Calculated properties

| crystal | symmetry | method | formation enthalpy [eV atom⁻¹] |
|---|---|---|---|
| Rb3Er2SbS6 | C2/m | DFT-r2SCAN | -1.70 |